According to r2SCAN, an ordered substitutional alloy with Pd occupying 1/16 of the Ru sites in ruthenium (space group P6₃/mmc) (electrically neutral P6̄m2 cell of Ru₁₅Pd, tensile test along [0001], fully relaxed apart from the imposed strain) (remark: run without spin, though a magnetic state lies lower at the highest stress) has a length of the most stretched Ru–Ru bond at 0% tensile strain of 2.645 angstrom, a length of the most stretched Ru–Ru bond at 1% tensile strain of 2.659 angstrom, a length of the most stretched Ru–Ru bond at 2.5% tensile strain of 2.682 angstrom, a length of the most stretched Ru–Ru bond at 5% tensile strain of 2.722 angstrom, a length of the most stretched Ru–Ru bond at 7.5% tensile strain of 2.779 angstrom and a length of the most stretched Ru–Ru bond at 8.8% tensile strain of 2.846 angstrom.